Simulation summary

MnB4 (space group Immm, orthorhombic), (100) biaxial strain, ε = +2.4% by DFT-r2SCAN → density of states within about 0.2 eV of the Fermi level 0.104 states/eV per atom, spin polarisation near the Fermi level -16.14 %, largest spin moment on one atom 0.739 μB, energy relative to the unstrained cell 19.52 meV/atom, mean in-plane stress, positive in tension 17.39 GPa
Mn4Fe2PbSn (space group P-4m2, tetragonal) by DFT-PBEsol (remark: not the ground state; doubtful: the cells may be in different spin or electronic states, so their differences needn't come from the stated change) → density 9.888 g/cm³, mean distance to the nearest neighbour 2.630 Å, lattice constant a 3.948 Å, lattice constant c 7.084 Å, mean distance from the Sn site to its 8 nearest neighbours 2.610 Å
Gd2C (space group R-3m) by DFT-PBEsol → lattice constant a 3.589 Å, lattice constant c 18.29 Å, density 7.974 g/cm³, mean distance to the nearest neighbour 2.468 Å, shortest distance from C to its first shell of neighbours 2.468 Å, longest distance from C to its first shell of neighbours 2.468 Å
HfSn2 (space group Cmcm) by MS2 → theoretical band gap 0.00 eV
URh2Si2 (space group Fmmm, orthorhombic) by DFT-HSE06 → density of states within about 0.4 eV of the Fermi level 0.334 states/eV per atom, largest spin moment on one atom 2.078 μB; vs observed: URh2Si2 (ThCr2Si2 type, I4/mmm): ordered moment 1.95 μB (for U)
Cs6H4ClF (space group C2/m, monoclinic) by PET-MAD-S 1.6 (machine-learned potential) → formation energy -1.00 eV per atom
Au3Cu (space group Pmmn, orthorhombic), (001) biaxial strain, ε = +0.8% by DFT-PBEsol → density of states within about 0.2 eV of the Fermi level 0.315 states/eV per atom, energy relative to the unstrained cell 1.386 meV/atom, mean in-plane stress, positive in tension 1.391 GPa
2H-VS2, [1-100], [0001] shear strain component = +1.2% by r2SCAN+rVV10 → magnetic moment 0.32 μB per atom
Ti2MnFeIr2Al2 (space group P-4m2, tetragonal) by HSE12 (remark: doubtful: the cell isn't fully relaxed) → theoretical band gap 0.00 eV
WTi2Si2C5 (space group R3m, rhombohedral), at p = 7.5 GPa by TM → theoretical band gap 0.00 eV
TaPd7 (space group Fm-3m, cubic) by DFT-PBEsol → volume 14.8 Å³ per atom
NiZrGeAs (space group P4/nmm), at 4 GPa by DFT (LDA) → magnetic moment 0.00 μB per atom